{"compound": "TaTi3Ru4", "space_group": "Im-3m", "method": "SevenNet-0 (machine-learned potential)", "transverse speed of sound in a polycrystal [km/s]": 2.125, "elastic Debye temperature [K]": 290.2}
{"compound": "Pt6AgAu3Cu4", "space_group": "P1", "method": "PET-OMAD-S (machine-learned potential)", "transverse speed of sound in a polycrystal [km/s]": 1.577, "elastic Debye temperature [K]": 217.7}